Calculated properties

orthorhombic InGa2AlSb4 [Pmm2] | rVV10 (remark: doubtful: it includes the strain energy of another functional's geometry) | formation energy: -0.11 eV/atom
monoclinic Rb2KTlBr4 [P2/m] | LDA | formation energy: -1.74 eV/atom